Simulation summary

[Boltzmann equation in r²SCAN] MgGeTeO6 [P312, #149], temperature: 300: directionally averaged lattice contribution to the thermal conductivity at 300 K (DFT, r2SCAN) = 13.2 W m⁻¹ K⁻¹, r2SCAN BTE phonon thermal conductivity κph in the direction of poorest heat conduction at 300 K = 7.06 W m⁻¹ K⁻¹, ratio of largest to smallest principal lattice thermal conductivity at 300 K from the phonon Boltzmann equation at the r²SCAN level = 2.30, average phonon linewidth-to-frequency ratio at 300 K from the Boltzmann transport equation with r2SCAN = 1.18 %, wave-like tunneling fraction of the lattice thermal conductivity at 300 K from the Boltzmann transport equation with r2SCAN = 1.87 %
[r²SCAN+rVV10] SbBr4 [P-43m, #215]: transport spin polarization (negative if minority spins dominate) = 0.00 %, root-mean-square band velocity at EF = 3.75 10⁵ m/s, minimum plasma frequency over all directions = 2.32 eV, electron mean free path–resistivity product λρ_0 = 34.5 10⁻¹⁶ Ω m², (ρλ)_min (best transport axis) = 34.5 10⁻¹⁶ Ω m², ρλ figure of merit along the least favorable axis = 34.5 10⁻¹⁶ Ω m²
[r2SCAN meta-GGA] Ti3Ni11H2 [Cmmm]: shear modulus = 101 GPa, Young's modulus = 262 GPa
[a learned potential, quasi-harmonic to first order, on a structure that the potential relaxed and DFT didn't] CuZn10Mn13Te24 [C222, #21]: MLIP-predicted c-axis CTE at 300 K = 6.4 ppm/°C